Simulation summary

formula & case & theory & share of the named motion in the band [%] \\
\hline
α-cristobalite SiO2(101) with a single-silanol density of 4.9 nm⁻² & band of the bend of OH bonded to Si (mixed with the Si-O stretch of OH bonded to Si; motion of the slab's own bonds; 2 modes per cell) at the reacting site before the step O-H* + HfCp(NMe2)3 → O-Hf(C5H5)(NMe2)2* + HNMe2, slab model with a cell area of 1.6 nm² & r2SCAN+rVV10 & 60 \\